DFT results

| compound | symmetry | theory | static relative permittivity |
|---|---|---|---|
| Nd2Zr3O9 | P-1 | DFT-r2SCAN | 31.4 |